Q: What does rev-vdW-DF2 give for orthorhombic RbTlF$_2$ (Pmmn) (2 + 2 superlattice) (remark: doubtful)?
A: The reciprocal of the direction-averaged inverse hole effective mass is 1.708 m0.

Task: estimate the r²SCAN result for monoclinic RuPSe (P2$_1$/c).
Answer: reciprocal of the direction-averaged inverse hole effective mass 0.578 m0